| Crystal | Symmetry | System | Functional | Lattice strain Δd/d_0 of the (0001) planes [%] |
|---|---|---|---|---|
| TlBiSe2 | R-3m | -1% biaxial strain in the (0001) plane | PBEsol | 1.150 |